First-principles data

At the rev-vdW-DF2 level, Ta substituting for one Al atom in the outermost atomic layer of Al-terminated θ-CuAl2(001) shows a height of Ta above the clean surface's top atoms of -0.05 Å, a displacement of Ta from the lattice site of 0.21 Å, a distance from Ta to the nearest Al of 2.73 Å, a distance from Ta to the nearest Cu of 2.76 Å, a Bader charge of Ta of -0.29 e and a largest displacement of a host atom of 0.94 Å.
At the rev-vdW-DF2 level, a single tantalum atom substituted into the rhodium lattice 2.2 Å beneath the (111) face shows a height of Ta above the clean surface's top atoms of -2.07 Å, a displacement of Ta from the lattice site of 0.08 Å, a distance from Ta to the nearest Rh of 2.63 Å, a Bader charge of Ta of 1.50 e and a largest displacement of a host atom of 0.06 Å.
At the rev-vdW-DF2 level, the Ta_Si defect 3.1 Å beneath the Ni-terminated (100) surface of δ-Ni2Si (shortest axis b, longest axis c) shows a height of Ta above the clean surface's top atoms of -2.92 Å, a displacement of Ta from the lattice site of 0.15 Å, a distance from Ta to the nearest Ni of 2.40 Å, a Bader charge of Ta of 1.15 e and a largest displacement of a host atom of 0.22 Å.
At the rev-vdW-DF2 level, the Ta_Si defect 3.0 Å beneath the Co/Si-terminated (100) surface of CoSi shows a height of Ta above the clean surface's top atoms of -2.91 Å, a displacement of Ta from the lattice site of 0.08 Å, a distance from Ta to the nearest Co of 2.44 Å, a distance from Ta to the nearest Si of 2.70 Å, a Bader charge of Ta of 1.16 e and a largest displacement of a host atom of 0.24 Å.
At the rev-vdW-DF2 level, one Ta atom filling a single Si vacancy in the top atomic layer of the Si-terminated (011) facet of IrSi (shortest axis b, longest axis c) shows a height of Ta above the clean surface's top atoms of 0.44 Å, a displacement of Ta from the lattice site of 0.46 Å, a distance from Ta to the nearest Ir of 2.52 Å, a distance from Ta to the nearest Si of 2.83 Å, a Bader charge of Ta of 1.20 e and a largest displacement of a host atom of 0.20 Å.
At the rev-vdW-DF2 level, Ta-substituted Al3Ta(110) (Al-terminated, one Al → Ta, site depth 4.0 Å) shows a height of Ta above the clean surface's top atoms of -3.90 Å, a displacement of Ta from the lattice site of 0.07 Å, a distance from Ta to the nearest Ta of 2.77 Å, a distance from Ta to the nearest Al of 2.84 Å, a Bader charge of Ta of -0.16 e and a largest displacement of a host atom of 0.14 Å.
At the rev-vdW-DF2 level, Ta in place of one Si atom 0.5 Å below the Si-terminated tetragonal WSi2(112) surface shows a height of Ta above the clean surface's top atoms of -0.51 Å, a displacement of Ta from the lattice site of 0.35 Å, a distance from Ta to the nearest Si of 2.50 Å, a distance from Ta to the nearest W of 2.67 Å, a Bader charge of Ta of 0.79 e and a largest displacement of a host atom of 0.33 Å.